First-principles data

metal-insulator-metal stack (monoclinic HfO2(001), Ti3AlC(001) electrodes), Al atom (bonded to 11 Ti at 2.81 to 2.97 Å; 3.1 Å from the defect's centre; 4.1 Å into the electrode from the electrode's other outer plane) at a Ti vacancy (4.1 Å into the electrode from the electrode's outer plane) in a stack by LAK ΔSCF on r²SCAN geometries (remark: atoms' shifts narrowly missed their lab check; one small model of the interface; the stack's own moments are left out) -> Fermi-level-referenced Al 2p binding energy (calibrated with one measured line) 71.93 eV